DFT results

transition-state theory on r2SCAN+rVV10 run on methylated amorphous SiO2 (a model of SiOCH), with 2.8 Si-CH3 and 1.4 OH per nm², carrying the product of O-H* + Ru(EtCp)(dmpd) → O-Ru(EtCp)* + Hdmpd, H2 adsorbed, 1.45 nm² cell (remark: not checked against measurements; one patch of a glass that a learned potential made; the precursor's own reaction is doubtful; the slab may have a lower form) finished: Arrhenius activation energy of molecular desorption (250 °C) = 0.42 eV, log10 of the prefactor of molecular desorption in s⁻¹ (250 °C) = 15.3, log10 of the rate constant of molecular desorption in s⁻¹ (150 °C) = 10.3, log10 of the rate constant of molecular desorption in s⁻¹ (250 °C) = 11.3, log10 of the rate constant of molecular desorption in s⁻¹ (350 °C) = 11.9, log10 of the rate constant of molecular desorption in s⁻¹ (450 °C) = 12.4